Computed values

[an optimally tuned hybrid with spin-orbit coupling] SnAg2SrS4 in No. 23: theoretical band gap = 1.42 eV
[DFT (r2SCAN)] AlB2-type MnB2: theoretical band gap = 0.00 eV [experimental value: band gap = 0 eV (a metal, no gap)]